Computed values

At the r2SCAN+rVV10 level, a (311) slab of intermetallic LiMgAuSn (F-43m) shows a surface energy of 0.7 J/m2.